DFT results

We ran HSE on orthorhombic Ca2Ge and found that its calculated smallest direct band-gap energy Eg,dir is 0.74 eV.

When BaZnO2 in P3121 is calculated with r²SCAN, the calculated smallest direct band-gap energy Eg,dir is 2.87 eV.

We ran HSE on tetragonal Mg1 Rb2 Si1 Te4 in I-42m and found that its calculated smallest direct band-gap energy Eg,dir is 2.24 eV.

When tetragonal Ba1 N2 Sn1 in I-42d is calculated with HSE, the calculated smallest direct band-gap energy Eg,dir is 2.51 eV.

When Na3LiSi2O6 in P21 is calculated with r2SCAN+rVV10, the calculated smallest direct band-gap energy Eg,dir is 5.05 eV.

We ran HSE on triclinic N6 Th3 W1 in P1 and found that its calculated smallest direct band-gap energy Eg,dir is 2.49 eV.

We ran r2SCAN+rVV10 on monoclinic H3 N3 Th2 in Cm and found that its calculated smallest direct band-gap energy Eg,dir is 2.45 eV.

We ran HSE on RbLuZnTe3 in Cmcm and found that its calculated smallest direct band-gap energy Eg,dir is 2.08 eV.

We ran HSE on KCaP in Pnma and found that its calculated smallest direct band-gap energy Eg,dir is 2.70 eV.

When BiCl3 in Cmc21 is calculated with HSE06+D3, the calculated smallest direct band-gap energy Eg,dir is 4.10 eV and the crystallographic density Dx is 5.18 g/cm³. When BiCl3 (Pna21) is measured, the density is 4.75 g/cm³ (printed as specific gravity).

When monoclinic Cs1 O2 Rb1 Zn1 in C2/m is calculated with r²SCAN, the calculated smallest direct band-gap energy Eg,dir is 2.03 eV.

We ran HSE on Tl2C2O5 in C2/c and found that its calculated smallest direct band-gap energy Eg,dir is 4.39 eV.